Computed values

ωB97M-V/C-PCM//B3LYP-D4 with no outer waters and a literature proton hydration energy gives the aqueous equilibrium [In(C<sub>4</sub>H<sub>4</sub>O<sub>6</sub>)(H<sub>2</sub>O)<sub>4</sub>]⁺ + H<sub>2</sub>O ⇌ [In(C<sub>4</sub>H<sub>4</sub>O<sub>6</sub>)(OH)(H<sub>2</sub>O)<sub>4</sub>] + H⁺ (ligand, in any protonation state: L-tartrate) (remark: the same calculation in ωB97M-V/SMD missed its lab check) a pK_a at 25 °C of -3.4.
rev-vdW-DF2 predicts that the step HCOOH* → HCOO* + H* on hfac-precovered Ir(211) (1.6 hfac/nm²) (1.82 nm² cell, hfac: hexafluoroacetylacetonate) (remark: this method missed its lab check on clean surfaces' barriers) has an E<sub>a</sub> from the adsorbed reactant of 0.39 eV and a reverse activation barrier from the separately adsorbed products of 1.24 eV.
LAK on r2SCAN geometries gives InAlP<sub>2</sub> (P-4m2) doped with carbon to 3.4×10²⁰ cm⁻³ (3.12% of the indium sites) (long-range-ordered alloy, q = 0 dopant with periodic images, r2SCAN lattice of the undoped host, site point group m, no SOC) (remark: not checked against measurements; another form is close in energy, and other methods may prefer it; one dopant per cell can't show mixed charge states) a number of itinerant carriers in the host bands per dopant of 0.00.
DFT-HSE06 predicts that Cr<sub>C</sub> in diamond (C) (charge 0, spin 1, about Td symmetry, nucleus: Cr with 12 C at 1.78 to 2.57 Å, part of the defect and with the most spin) has a local spin population from Voronoi analysis of 1.977 electrons, a s-orbital spin population in the atom's PAW sphere of 0.016 electrons, a p-orbital spin population in the atom's PAW sphere of -0.016 electrons and a N<sub>d</sub>↑ − N<sub>d</sub>↓ in the atom's PAW sphere of 2.010 electrons.
binary-encounter-Bethe (BEB) theory on Hartree-Fock orbitals with an ωB97M-V threshold predicts that gaseous ZnH(NHtBu) (name: (tert-butylamido)hydridozinc) (remark: this method missed its lab check) has a peak electron-impact total ionization cross section (TICS) of 16.1 Å².
rev-vdW-DF2 predicts that atomic H on the Si/Ti-terminated C54-TiSi2(131) surface (axes a < b < c, 1.4 H atoms/nm², most stable site) has a H height above the topmost atoms of the clean surface of 0.88 angstrom, a r(H–nearest Ti) of 1.89 angstrom and a q<sub>Bader</sub>(H) of -0.50 e.
DFT-r2SCAN predicts that an O atom (bonded to 3 Ga; 3.05 Å from the defect) at an O vacancy holding one H (charge -1; as H on metal; the missing O was bonded to 1 In and 2 Ga; nearest metals Ga at 1.7 Å, In at 1.8 Å, Ga at 2.2 Å, Ga at 3.2 Å and Ga at 3.3 Å) in indium gallium oxide (amorphous, 1 In per 5 Ga) (remark: such values missed their lab check; a learned potential made the glass; metals trap two of the electrons, and in HSE06 such forms are almost never as stable as charge +1) has a C_Q (e²qQ/h) of ¹⁷O of 6.66 MHz and an asymmetry η<sub>Q</sub> of the quadrupole coupling tensor of 0.18.
binary-encounter-Bethe (BEB) theory on G0W0 levels//ωB97X-D3(BJ) predicts that gaseous GaCl2(StBu) (name: (tert-butanethiolato)dichlorogallium) (remark: not checked against measurements) has an electron-impact total ionization cross section (TICS) at 10 eV of 0.0444 Å², an electron-impact total ionization cross section (TICS) at 12 eV of 0.629 Å², an electron-impact total ionization cross section (TICS) at 15 eV of 3.45 Å², an electron-impact total ionization cross section (TICS) at 20 eV of 9.28 Å², an electron-impact total ionization cross section (TICS) at 30 eV of 17.2 Å² and an electron-impact total ionization cross section (TICS) at 50 eV of 23.3 Å².
HSE06 on r2SCAN geometries gives an O atom (bonded to 2 In, 1 Ga and 1 Zn; 2.99 Å from the defect) at an O vacancy with two H 2.2 and 4.7 Å away (charge +2; as one H on metal and a hydroxyl; the missing O was bonded to 2 In, 1 Ga and 1 Zn; the metals nearest to the vacant site are Zn at 2.0 Å, Ga at 2.1 Å, In at 2.5 Å, In at 2.9 Å and Ga at 3.2 Å) in amorphous 1:2:1 indium-gallium-zinc oxide (remark: such values missed their lab check; a learned potential made the glass) a C_Q (e²qQ/h) of ¹⁷O of 2.23 MHz.
HSE06+rVV10 on r2SCAN+rVV10 geometries predicts that one Cd atom on free-standing graphene with a divacancy whose 4 rim atoms are replaced by N and O in turn (remark: the same calculation in r2SCAN+rVV10 missed its lab check; may not be converged) has an E<sub>ads</sub> at the most favorable site, referenced to the isolated atom, positive for binding of 0.06 eV, an energy of the transition state for crossing the sheet, with the free atom as zero of 1.13 eV, a relative energy of the deepest site (zero: adatom on pristine sheet) of 0.12 eV and a ΔE<sub>TS</sub> for passing through the sheet (ref. adatom on pristine sheet) of 1.30 eV.
HSE06 on r2SCAN geometries predicts that an In atom (neighbours O at 2.12, 2.14, 2.15, 2.17 and 2.24 Å; H at 2.07 Å; nearest metal In at 3.18 Å; 2.07 Å from the defect) at an O vacancy holding two H (charge +2; as one H on metal and a hydroxyl; the missing O was bonded to 3 In; nearest metals In at 2.1 Å, In at 2.1 Å, In at 2.2 Å, In at 3.0 Å and In at 3.5 Å) in amorphous In-Ga-Zn oxide (In:Ga:Zn = 4:1:1) (remark: such values missed their lab check, which had only other elements; a learned potential made the glass; the structure isn't a minimum in HSE06; the sign means little, as η is near 1) has a ¹¹⁵In NQCC (C_Q) of -111 MHz and an asymmetry η<sub>Q</sub> of the quadrupole coupling tensor of 0.99.
HISS gives O interstitial (O_i) near the interface, m-HfO<sub>2</sub>(001) on a-SiO<sub>2</sub> (2.2 Å into the monoclinic HfO2 from interface 1, bonded to 2 Hf + 1 O at charge +2, bonded to 2 Hf + 1 Si at charge -2) (remark: one site in one model; the defect moves or rebonds away from this site; not converged with the cell's size; its depth differs with its charge; the same calculation in HSE06 missed its lab check) a (0/-2) charge transition level above the VBM of monoclinic HfO<sub>2</sub> of 2.58 eV.
DFT-PBEsol predicts that the band of the symmetric Hf-N stretch of NH2 bonded to Hf (one mode per cell) at the reacting site after the step N-Hf(NH2)(NEtMe)2* + NH3 → N-Hf(NH2)2(NEtMe)* + HNEtMe (earlier: Hf(NEtMe)4 binds at N-H and loses NEtMe as HNEtMe, then NH3 replaces the grafted group's NEtMe with NH2, releasing HNEtMe) on (0001) face of beta-Si<sub>3</sub>N<sub>4</sub> carrying 6.0 NH<sub>2</sub> sites and 6.0 NH sites per nm² (lateral cell size 1.5 nm²) (remark: not checked against measurements; the product may have lower forms; less sure, as it couples to atoms that were held) has an IR intensity per cell with the field normal to the surface of 44 km/mol.
PBE0-D3(BJ)/SMD//B3LYP-D4 with 12 explicit outer waters gives the aqueous equilibrium [Pt(H2O)4]²⁺ + Br⁻ ⇌ [PtBr(H2O)3]⁺ + H2O (remark: the same calculation in ωB97M-V/SMD missed its lab check; the method's mean absolute error on like measurements is 3.3 log units) a log₁₀ K<sub>bind</sub> (25 °C) of 5.2.
LAK on r2SCAN geometries gives an In atom (bonded to 5 O; 3.22 Å from the defect) at an O vacancy (charge +2; the missing O was bonded to 4 In; nearest metals In at 2.3 Å, In at 2.5 Å, In at 2.6 Å, In at 2.9 Å and In at 3.2 Å) in amorphous 3:2:1 indium-gallium-zinc oxide (remark: such values missed their lab check, which had only other elements; a learned potential made the glass) a ¹¹⁵In NQCC (C_Q) of 114 MHz.
RPBE + harmonic transition-state theory on rescaled r2SCAN geometries and vibrations gives interstitial sulfur diffusion in WSi<sub>2</sub> (space group I4/mmm) (fastest direction, in the (001) plane, at 1 bar S<sub>2</sub>, assuming a dilute solution and no compound formation) (remark: not checked against measurements) a log₁₀[Φ/(atoms m⁻¹ s⁻¹)] at 100 °C of -81.5, a log₁₀[Φ/(atoms m⁻¹ s⁻¹)] at 400 °C of -37.5 and a log₁₀[Φ/(atoms m⁻¹ s⁻¹)] at 800 °C of -17.1.
RPBE//rev-vdW-DF2 gives the reaction Sc(Me-amd)Cp2* → Sc(cyclo[CCHCHCHCH])(Me-amd)(Cp)* + H* on Al/Sc-terminated Al3Sc(111) precovered with 10.3 Sc per nm² (2.03 nm² cell, Me-amd: N,N'-dimethylacetamidinate) (remark: the program warned about an electronic state; an adsorbate's ring lies on the surface, and has nearly left its metal; an adsorbed state may be short-lived; it may split as it lands; the barrier may be far too high, as the path may not begin at the reactant's lowest pose; the surface itself rearranges; the barrier may be far too high, as the top wasn't joined to the reactant; no saddle, as the path falls straight to the products) an E<sub>max</sub>(proposed path) − E(adsorbed reactant) of 1.21 eV.
PBE0-D3(BJ)/SMD//B3LYP-D4 predicts that the aqueous cleavage of the B-N bond of B(NH2)2-NHB(NH2)2 (a cluster model of boron nitride) by HF with H3O⁺ (3 further explicit waters, etchant at 1 mol/L, its parts already together, associative path) (remark: this method missed its lab check; the change with temperature is unreliable; probably overstates the barrier, as another protonated group would leave first) has a log₁₀(k<sub>TST</sub>/s⁻¹) per bond (80 °C, [preassociated etchant] = 1 M) of 1.2.
transition-state theory on r2SCAN+rVV10 predicts that one W adatom on strained Ta(110) (ε<sub>xx</sub> = ε<sub>yy</sub> = +3%) (remark: not checked against measurements; the program warned about an electronic state) has a jump rate per path along the easiest diffusion direction at 25 °C of 0.00035 s⁻¹, a jump rate per path along the easiest diffusion direction at 100 °C of 0.54 s⁻¹, a jump rate per path along the easiest diffusion direction at 250 °C of 2300 s⁻¹ and a jump rate per path along the easiest diffusion direction at 400 °C of 240000 s⁻¹.
DFT-HSE06 predicts that the O<sub>i</sub>-Si<sub>La</sub> associate in hexagonal La<sub>2</sub>O<sub>3</sub> (charge +2, spin 1/2, about Cs symmetry, nucleus: La with 7 O at 2.34 to 2.77 Å, 4.77 Å from the atom with the most spin) has a local spin population from Voronoi analysis of 0.001 electrons.
HISS predicts that oxygen vacancy in amorphous In–Sn–Zn–O (In:Sn:Zn = 3:1:2) (site average) (remark: a learned potential made the glass; not checked against measurements; some of its traps are shallow in r2SCAN, and may ionise in a larger cell; leaves out sites that trap nothing; at some sites another trap is over 1 eV lower) has a (2+/0) transition level below the conduction band of -0.22 eV, a +2/0 defect level depth below the conduction band edge (positive = below E<sub>C</sub>), after any hop to a lower-energy site in each charge state of -0.30 eV and an ε(+2/0) below the CBM, with both charge states at the same site of 0.10 eV.
DFT-HSE06 predicts that the Sn<sub>Si</sub>-As<sub>Si</sub> associate in alpha-quartz SiO<sub>2</sub> (charge 0, spin 1/2, about C1 symmetry, nucleus: Si with 4 O at 1.60 to 1.63 Å, 3.18 Å from the atom with the most spin) (remark: this charge is never the stable one) has a local spin population from Voronoi analysis of 0.008 electrons, a s-orbital spin population in the atom's PAW sphere of 0.001 electrons, a p-orbital spin population in the atom's PAW sphere of 0.003 electrons and a N<sub>d</sub>↑ − N<sub>d</sub>↓ in the atom's PAW sphere of 0.004 electrons.
HSE06 on r2SCAN+rVV10 geometries gives an antiparallel bilayer of CdI<sub>2</sub>-type CaCl<sub>2</sub> with AbC AcB stacking (site letters run upward through the stack, cations lowercase and anions uppercase) (remark: not checked against measurements) a calculated band gap of 7.10 eV.
PBEsol at r2SCAN's lattice predicts that the N<sub>i</sub>-H<sub>i</sub> associate in wurtzite AlN (space group P6<sub>3</sub>mc) (charge +1, C1 symmetry, local vibrational mode: the 2nd highest of 4, a bend or wag of H across its bond to N) has a harmonic vibrational frequency of 1476 1/cm.
PBE0-D3(BJ)/SMD//B3LYP-D4 predicts that the aqueous oxidation of the Si-C bond of Si(OH)2F-CH3 (a cluster model of a low-k organosilicate) by H2O2 with F⁻ (3 further explicit waters, etchant at 1 mol/L, its parts already together, multistep oxidation) (remark: this method missed its lab check) has a G(reactant complex) − G(separated reactants) at 25 °C of -1.8 kJ/mol, a free energy of TS1 with respect to the isolated reactants at 25 °C (Si–O formation with 2 H transfers) of 56.2 kJ/mol, a free energy of the adduct intermediate relative to the isolated reactants at 25 °C of 54.4 kJ/mol, a ΔG‡_TS2 vs. infinitely separated reactants, C-O formation, Si-C and O-O scission, H transfer, 25 °C of 127.3 kJ/mol and a ΔG of the product complex vs. separated reactants (25 °C) of -325.1 kJ/mol.
PBE0-D3(BJ)//ωB97X-D3(BJ) gives the gas-phase dissociative ionization e⁻ + W(NtBu)(NMe2)2 → W(NtBu)(NMe2) + NMe2⁺ (rearranged) + 2 e⁻ (remark: not checked against measurements; a ground state's spin is unsure) a thermodynamic threshold energy at 0 K of 9.75 eV.
DFT-PBEsol gives the band of the S-H stretch of weakly hydrogen-bonded SH2 bonded to Zn (the higher in wavenumber of 2 such; one mode per cell) at the reacting site after the step S-H* + MoO2Cl2 → S-MoO2Cl* + HCl on zinc-blende ZnS(110), with one H2S for each top Zn, a third of them split into SH and H (1.2 nm² cell) (remark: not checked against measurements; the product may have lower forms; rough, from few k-points) an infrared band strength per cell, summed over the two in-plane axes of 670 km/mol.
DFT-r2SCAN gives a Ga atom (bonded to 4 O; 2.87 Å from the defect) at an O vacancy holding two H (charge 0; as two H on metals; the missing O was bonded to 3 Ga; nearest metals Ga at 1.8 Å, Ga at 1.9 Å, Ga at 2.0 Å, Ga at 2.8 Å and Ga at 3.2 Å) in glassy Ga<sub>2</sub>O<sub>3</sub> (remark: not checked against measurements; a learned potential made the glass; with the core hole its sign may differ) an initial-state Ga 1s core-level shift (CLS) from the mean Ga binding energy in the defect-free film of -0.40 eV and a Ga 1s binding energy shift in the initial-state approximation, relative to the same atom without the defect of -0.08 eV.
ωB97M-V//ωB97X-D3(BJ) gives the gas-phase dissociation WCl5(NMe3)⁻ → WCl5⁻ + NMe3 (remark: not checked against measurements) an energy of dissociation at 0 K of 0.95 eV.
r2SCAN+rVV10 gives the reaction Si-H + HBr → Si-Br + H2 of one molecule with one Si-H bond in hydrogenated amorphous silicon carbonitride (a-SiCN:H, 21 at.% H, Si<sub>46</sub>N<sub>32</sub>C<sub>26</sub>H<sub>28</sub> cell) (single 1.5 Å bond chosen as typical, d(Si–H) = 1.50 Å and d(Si–C) = 1.82, 1.84, 1.88 Å at the attacked Si, leaving H coordinated to 1 Si) (remark: the glass is a bond-switching model; other bonds change too; this glass's gap and easiest reactions may be those of defects) a ZPVE contribution to the reactant-complex energy (w.r.t. the infinitely separated molecule and glass) of 0.08 eV and a ZPE correction to the barrier measured from the separated reactants (free gas and empty glass) of 0.01 eV.
DFT-PBEsol gives the band of the skeletal bend at N bonded to two C and Si (mixed with the skeletal bend at SiH2 bonded to N and O; N-Si stretch of SiH2 bonded to N and O; the 2nd highest in wavenumber of 3 such; one mode per cell) at the reacting site before the step O-SiH2(NEt2)* + H2O → O-SiH2(OH)* + HNEt2 (earlier: SiH2(NEt2)2 binds at O-H and loses NEt2 as HNEt2) on a-InGaZnO<sub>4</sub> surface at a coverage of 6.9 OH/nm² (lateral cell size 1.2 nm²) (remark: such values missed their lab check in r2SCAN+rVV10; one small patch, and a learned potential made the glass) a harmonic frequency of 396 1/cm.
DFT-r2SCAN predicts that Rh interstitial in a-SnO<sub>2</sub> (total charge +3, sample mean over the set of cells) (remark: not checked against measurements; a learned potential made the glass; charge or spin leaves the guest in some cells) has a migration barrier over 10 Å from the lowest-energy site of 4.23 eV.